Computed values

- In5AsSb4 (Imm2): HISS calculated band gap 0.44 eV